PBE0-D3(BJ)//ωB97X-D3(BJ) predicts that the gas-phase dissociative ionization e⁻ + Mo(NtBu)2(OH) → Mo(NtBu)(OH) + NtBu⁺ (rearranged) + 2 e⁻ (remark: not checked against measurements) has a reaction threshold energy from thermochemistry at 0 K of 10.22 eV.